* hydroxyl-covered (0001) face of alpha-Al2O3 bearing 15.3 bridged OH groups per square nanometre, surface O atom (bonded to H and 2 Al, and to Al of the adsorbate; 0.1 Å above the adsorbate-free surface's top heavy atom) beside the adsorbed product of the step (O)2AlCl* + H2O → (O)2Al(OH)* + HCl (earlier: AlCl3 monomer binds at O-H and loses Cl as HCl, then the grafted group loses Cl as HCl to another O-H), coverage = 0.73/nm2: r2SCAN ΔSCF on r2SCAN+rVV10 geometries (remark: its lab check passed, but had no case like this; the product may have lower forms) BE(O 1s) relative to E_vac of the surface prior to adsorption (single-line experimental calibration) 537.06 eV, ΔEB(O 1s) relative to the substrate line 2.82 eV, initial-state contribution to the O 1s core-level shift relative to the substrate peak 1.95 eV, ΔBE_final(O 1s) vs. substrate peak 0.87 eV
* hydroxylated (-111) surface of monoclinic HfO2 (2.3 terminal OH/nm², 2.3 bridging OH/nm², 2.3 H2O/nm²), surface O atom (bonded to 3 Hf, and to Zn of the adsorbate; 1.9 Å below the adsorbate-free surface's top heavy atom) beside the adsorbed product of the step O-H* + ZnEt2 → O-ZnEt* + C2H6, coverage = 0.76/nm2: r2SCAN ΔSCF on r2SCAN+rVV10 geometries (remark: its lab check passed, but had no case like this; the product may have lower forms) BE(O 1s) relative to E_vac of the surface prior to adsorption (single-line experimental calibration) 534.51 eV, ΔEB(O 1s) relative to the substrate line -0.23 eV, initial-state contribution to the O 1s core-level shift relative to the substrate peak -0.24 eV, ΔBE_final(O 1s) vs. substrate peak 0.01 eV
* α-cristobalite SiO2(101) with 4.9 Q³ silanols/nm², O atom (in C6H18N3O3Zr; bonded to 2 O; accepting an H bond from O) of the adsorbed product of the step O-Zr(NMe2)3* + O3 → O-Zr(NMe2)2(NMeCH2-OOOH)* (earlier: Zr(NMe2)4 binds at O-H and loses NMe2 as HNMe2), coverage = 0.61/nm2: r2SCAN ΔSCF on r2SCAN+rVV10 geometries (remark: its lab check passed, but had no case like this; the product may have lower forms; less sure, as electrons probably drifted into a level that the hole pulls down) BE(O 1s) relative to E_vac of the surface prior to adsorption (single-line experimental calibration) 540.50 eV, ΔEB(O 1s) relative to the substrate line 2.53 eV, ΔBE_final(O 1s) vs. substrate peak -0.78 eV
* hydroxylated wurtzite ZnO(0001) (5.6 bridging OH/nm²), surface O atom (bonded to 2 Zn, and to Sn of the adsorbate; 0.2 Å above the adsorbate-free surface's top heavy atom) beside the adsorbed product of the step O-H* + SnMe(NMe2)3 → O-SnMe(NMe2)2* + HNMe2, coverage = 0.92/nm2: r2SCAN ΔSCF on r2SCAN+rVV10 geometries (remark: its lab check passed, but had no case like this; the slab has an unscreened polarization field; the slab's own field lowers the top's lines by roughly 0.2 eV against the substrate's; the product may have lower forms) BE(O 1s) relative to E_vac of the surface prior to adsorption (single-line experimental calibration) 532.34 eV, ΔEB(O 1s) relative to the substrate line -0.93 eV, initial-state contribution to the O 1s core-level shift relative to the substrate peak -0.86 eV